Simulation summary

(100) Pd₂AuIn₂ surface (P4/mbm, no. 127), 11.1 Å film
functional: v2-sregTM
density of states within about 0.2 eV of the Fermi level: 0.366 states/eV per atom

(100) Mn₄RhCo₃ surface (I4/mmm, no. 139), 10.1 Å film
functional: PBEsol
density of states within about 0.2 eV of the Fermi level: 1.052 states/eV per atom
spin polarisation near the Fermi level: 39.31 %
largest spin moment on one atom: 3.366 μB

Pt4Ni3Ga (I4/mmm), (100) surface, 3.8 Å film
functional: r²SCAN
density of states within about 0.2 eV of the Fermi level: 0.908 states/eV per atom
spin polarisation near the Fermi level: -66.54 %
largest spin moment on one atom: 1.239 μB

(010) SrCuZn₂Ga surface (Imm2, no. 44), 8.5 Å film
functional: vdW-DF3-opt1
density of states within about 0.2 eV of the Fermi level: 0.665 states/eV per atom

(001) TiGe surface (Cmcm, no. 63), 9.2 Å film
functional: vdW-DF2
density of states within about 0.2 eV of the Fermi level: 0.487 states/eV per atom

(110) Mg₄La₅Al surface (P4/mmm, no. 123), 8.2 Å film
functional: HSE12s
density of states within about 0.2 eV of the Fermi level: 0.766 states/eV per atom

Fe₂Pt₃ (Fdd2, no. 43)
functional: r²SCAN
density of states within about 0.2 eV of the Fermi level: 0.641 states/eV per atom
spin polarisation near the Fermi level: -50.29 %
largest spin moment on one atom: 3.396 μB

(101) Zr₂Ir surface (I4/mcm, no. 140), 8.5 Å film
functional: r²SCAN
density of states within about 0.2 eV of the Fermi level: 0.974 states/eV per atom